Q: What does SCAN give for the vacancy-ordered double perovskite Cl₆PdRb₂ (111) surface (Fm3̄m, cubic) (11.4 Å thick layer)?
A: The calculated Eg is 1.7 eV.

Task: estimate the HSE06+D3(BJ) result for ordered ZnSe₀.₂₅Te₀.₇₅ (Cm, monoclinic).
Answer: calculated Eg 1.6 eV

Task: estimate the DFT (PBEsol) result for AsFe₂S₂Sb (P2₁, monoclinic).
Answer: calculated Eg 0.6 eV

Task: estimate the HSE06@PBE result for ordered Sn₀.₂₅Si₀.₇₅ (Cmcm, orthorhombic).
Answer: calculated Eg 0.8 eV

Task: estimate the HSE06@PBE result for the (010) surface of Al5PAs4 (Cm) (6.0 Å film).
Answer: calculated Eg 0.9 eV

Q: What does non-SCC DFTB+LJ (tight binding) give for a nanosheet of BN (Fmm2, orthorhombic) (4-layer)?
A: The calculated Eg is 3.8 eV.
Experiment gives BN (hexagonal, P63/mmc) a band gap of 5.9 eV (monolayer, 298 K, approximate value).

Q: What does WC give for the rutile HfO₂ (001) surface (9.6 Å thick layer)?
A: The calculated Eg is 4.0 eV.
As measured, bulk HfO2 (monoclinic, P21/c) has a band gap of 5.7 eV.

Q: What does DFT (PBE) give for the (100) surface of K2CdSiSe4 (I-4) (7.5 Å film)?
A: The calculated Eg is 1.6 eV.

Task: estimate the PBE0@PBE result for the (11-20) surface of AlBN2 (P3m1) (5.7 Å film).
Answer: calculated Eg 4.3 eV

Task: estimate the HSE06@PBE result for LiSrSbS3 (P21/c).
Answer: calculated Eg 2.3 eV

Task: estimate the rev-vdW-DF2 result for a nanosheet of Hf₃S₄Se₂ (C2/m, monoclinic) (2-layer).
Answer: calculated Eg 0.8 eV

Task: estimate the WC result for a (010)-oriented film of InN₃ScY (thickness ≈ 7 Å, indices referred to the ordered cell, Al substituted for the outermost Y).
Answer: calculated Eg 0.8 eV